[HSE06 hybrid DFT] diamond cubic silicon, As–vacancy pair (E center) (V(Si)–As(Si)), charge 0, spin 1/2, about Cs symmetry, nucleus: Si with 3 Si at 2.36 to 2.49 Å, 3.66 Å from the atom with the most spin, mean of 2 alike (remark: the isotropic part lacks core polarization): ²⁹Si Fermi contact term = -27.8 MHz, anisotropic ²⁹Si hyperfine constant b (A∥ = a + 2b) = -1.87 MHz